According to optB86b-vdW on r2SCAN geometries, interstitial Ag diffusion in tantalum metal in Im$\bar{3}$m (remark: the same calculation in r2SCAN missed its lab check) has an energy of the highest saddle above the substitutional guest of 4.79 eV.

According to r2SCAN, interstitial Si diffusion in zirconium in P6$_3$/mmc (remark: this method missed its lab check) has an energy of the highest saddle above the substitutional guest of 1.79 eV.

According to RPBE on r2SCAN geometries, Cu migration by the interstitial mechanism in Nb in Im-3m (remark: the same calculation in r2SCAN missed its lab check) has an energy of the highest saddle above the substitutional guest of 2.53 eV.

At the r2SCAN level, Cu migration by the interstitial mechanism in W in Pm-3n (remark: this method missed its lab check) shows an energy of the highest saddle above the substitutional guest of 5.32 eV.